r2SCAN meta-GGA gives orthorhombic CrV$_{2}$Ge$_{6}$ (C222) an average spin moment per Cr atom including induced moments of 1.97 μB.
r2SCAN+U gives Sr₂CoHfO₆ (Fm3̄m, #225) a principal EFG component V$_{zz}$ at the Sr site of 0.43 ×10²¹ V/m², an EFG asymmetry parameter η at the Sr site of 0.00, a magnitude of e²qQ/h at the Sr site of 3.15 MHz, a highest-frequency Sr NQR line of 0.524 MHz, a principal EFG component V$_{zz}$ at the Co site of 14.2 ×10²¹ V/m² and an EFG asymmetry parameter η at the Co site of 0.00.
r2SCAN meta-GGA predicts that tetragonal Pa$_{2}$CeCaO$_{8}$ (I$\bar{4}$m2) has a principal EFG component V$_{zz}$ at the O site of -1.47 ×10²¹ V/m², an EFG asymmetry parameter η at the O site of 0.24, a magnitude of e²qQ/h at the O site of 0.909 MHz and a highest-frequency O NQR line of 0.270 MHz.
r2SCAN meta-GGA gives Au12Zn6In (R-3) a density of states at the Fermi energy including spin-orbit interaction of 0.26 per eV per atom.
r2SCAN meta-GGA predicts that La2TaRh3As4 (P-4m2) has a Drude plasma energy ħΩ_p of 2.79 eV, a square root of the mean-square Fermi velocity of 3.90 ×10⁵ m/s, a ρ$_{0λ}$ product of 29.9 ×10⁻¹⁶ Ω m², a min. plasma freq. of 1.08 eV, a largest principal value of ω$_{p}$ of 3.33 eV and an electrical resistivity times electron mean free path (ρ·λ) for transport along the best axis of 22.0 ×10⁻¹⁶ Ω m².
r2SCAN+rVV10 predicts that Hf2I3Br3 (P-62m) has a magnitude of e²qQ/h at the I site of 261 MHz, a highest-frequency I NQR line of 70.2 MHz, a principal EFG component V$_{zz}$ at the Br site of -13.9 ×10²¹ V/m², an EFG asymmetry parameter η at the Br site of 0.47, a magnitude of e²qQ/h at the Br site of 104 MHz and a highest-frequency Br NQR line of 53.6 MHz.
r2SCAN meta-GGA gives TmCu₂Si₂ (I4/mmm, #139) a bulk elastic modulus of 129 GPa.
r2SCAN meta-GGA predicts that Nb2IrPd2 (Immm) has a Re ε$_{r}$ at 633 nm wavelength of 2.9 and an imaginary part of the dielectric constant at a wavelength of 633 nm of 28.